IrNiCu2Al4 in Pmmm
functional: DFT (PBEsol)
DOS within ~0.2 eV of EF: 0.334 states/eV per atom
VRH shear modulus G: 62.22 GPa
Young's modulus (Voigt–Reuss–Hill average): 165.8 GPa
ν (Hill average): 0.332
longitudinal wave speed cL in a polycrystal: 5.599 km s⁻¹
speed of sound (shear waves, polycrystal): 2.805 km s⁻¹

Ru₂YCaSi₂ in P4mm
functional: r2SCAN+SOC
DOS within ~0.2 eV of EF: 0.528 states/eV per atom

AlZn₂Ba₂ in Immm, using the Sr₂Zn₂Al cell parameters
functional: r2SCAN meta-GGA
DOS within ~0.2 eV of EF: 0.648 states/eV per atom

LaCd₂Ca in Fm3̄m
functional: DFT-LDA
DOS within ~0.2 eV of EF: 0.699 states/eV per atom
mean Fermi velocity ⟨vF⟩: 4.625 10⁵ m/s

VTi₂Si₃ in Amm2, -1.6% equibiaxial strain in (100)
functional: WC
DOS within ~0.2 eV of EF: 0.610 states/eV per atom

HfV2C in Cmmm, on the lattice of HfTi2C
functional: WC
DOS within ~0.2 eV of EF: 1.173 states/eV per atom
mean Fermi velocity ⟨vF⟩: 1.862 10⁵ m/s
largest local magnetic moment (spin contribution): 0.004 Bohr magnetons

L12 Pd₃Ti, uniaxial [111] strain of +3%, laterally clamped
functional: DFT (PBEsol)
remark: doubtful: the average over energy may be far from the value at the Fermi level itself, and can even change the other way
DOS within ~0.2 eV of EF: 0.609 states/eV per atom
mean Fermi velocity ⟨vF⟩: 1.992 10⁵ m/s

Al₃CuTi₂ in R3̄m, +1.5% equibiaxial strain in (112̄0)
functional: r2SCAN meta-GGA
DOS within ~0.2 eV of EF: 0.456 states/eV per atom
spin polarization near the Fermi level: -42.13 %
largest local magnetic moment (spin contribution): 0.827 Bohr magnetons
E_strained − E_unstrained: 6.010 meV atom⁻¹
mean in-plane stress σ∥ (positive = tensile): 4.145 GPa